InGaZnO4 in a low-density amorphous state at 4.75 g/cm³, O atom (bonded to 2 Ga and 1 Zn at 1.82 to 2.00 Å), defect-free, quenched sample 7 by r²SCAN with semicore states (remark: such values missed their lab check; a learned potential made the glass; the sign means little, as η is near 1) → ¹⁷O quadrupole coupling constant (C_Q) -4.42 MHz